1. HfZrTa2O8 in C222: PBE (remark: doubtful) density of states within about 0.4 eV of the Fermi level 0.460 states/eV per atom
2. IrPt7Si8 in Pm, +3% biaxial strain in the (100) plane: r2SCAN density of states within about 0.4 eV of the Fermi level 0.255 states/eV per atom, mean in-plane stress, positive in tension 9.111 GPa